First-principles data

Task: estimate the r²SCAN+D3(BJ) result for Sr$_{2}$SCl$_{2}$ in C2/m.
Answer: shear modulus (Hill average) 11.83 GPa, Young's modulus (Hill average) 30.02 GPa and Poisson's ratio (Hill average) 0.269

Task: estimate the PET-OMAD-S (machine-learned potential) result for a neutral As monovacancy (V$_\text{As}$) (8-fold site) in Ba$_{2}$La$_{4}$As$_{3}$N$_{2}$ in I4/mmm (supercell size: 33 atoms, reference: pure elements).
Answer: formation energy 3.7 eV

Task: estimate the HISS result for the (010) surface of Hf$_{2}$TiMoN$_{2}$ in Amm2 (slab thickness = 14.9 Å).
Answer: calculated band gap 0.0 eV

Task: estimate the r²SCAN+D3(BJ)-ATM result for Mg$_{3}$Sc$_{4}$Rh in P4/mmm.
Answer: density of states within about 0.2 eV of the Fermi level 0.818 states/eV per atom and largest spin moment on one atom 0.306 μB